First-principles data

Calculations on Sn4S2TeSe [Pm] with DFT (LDA) yield a mh* (harmonic average over directions) of 0.709 m_0.
Calculations on Zr5S8Se2 [P-3m1] with PBE+D3(BJ) yield a mh* (harmonic average over directions) of 0.316 m_0.
Calculations on yttrium monoaluminate [Imma] with DFT-PBEsol yield a mh* (harmonic average over directions) of 0.996 m_0.
With DFT (LDA), we obtain for TeI2 [P42/mnm] a mh* (harmonic average over directions) of 0.582 m_0.
With WC, we obtain for a sheet of WMoSe4 (+2% biaxial strain in its plane) a mh* (harmonic average over directions) of 0.502 m_0, a strain energy of 10.30 meV atom⁻¹ and a mean normal membrane stress (tension positive) of 2.707 N/m.
With DFT-PBEsol, we obtain for Mn2LiNaO4 [P2] a mh* (harmonic average over directions) of 0.898 m_0 and a max. atomic spin moment ms of 2.991 Bohr magnetons.
Calculations on VTaO5 [P2/m] with DFT-PBEsol (remark: doubtful) yield a mh* (harmonic average over directions) of 1.649 m_0.
Calculations on Mg2GeSnO6 [R3] with DFT-PBE yield a mh* (harmonic average over directions) of 1.927 m_0.
Calculations on a sheet of ZrHf2S6 (under an in-plane biaxial strain of -0.75%) with DFT-PBE yield a mh* (harmonic average over directions) of 0.254 m_0.
Calculations on CsGeI2Br [Pmmm] (+2% uniaxial deformation along [100]) with DFT-PBE yield a mh* (harmonic average over directions) of 0.370 m_0, a strain energy of 1.170 meV atom⁻¹ and a uniaxial stress (+ tensile, − compressive) of 0.482 GPa.
With DFT-PBEsol, we obtain for AlIn2Cu3O6 [C2/m] (+1% uniaxial deformation along [100]) (remark: doubtful) a mh* (harmonic average over directions) of 3.579 m_0.
With PW91, we obtain for Al4Ga4P3As5 [Pm] (+1.6% uniaxial deformation along [010]) a mh* (harmonic average over directions) of 0.239 m_0.
Calculations on Zn3Cd3SeTe5 [Cm] with revPBE yield a mh* (harmonic average over directions) of 0.181 m_0.
With DFT-PBE, we obtain for CuScSrS3 [Cmcm] (at the lattice parameters of SrLuCuS3) a mh* (harmonic average over directions) of 0.624 m_0.
Calculations on Al2GaAsSb2 [P3m1] with DFT (LDA) yield a mh* (harmonic average over directions) of 0.128 m_0, a G_VRH of 34.25 GPa, a Young's modulus E in the Hill approximation of 86.51 GPa, a C11 of 112.5 GPa and a C12 of 37.47 GPa.
With PBE+D3, we obtain for orthorhombic SiSe2 [Ibam] a mh* (harmonic average over directions) of 1.353 m_0.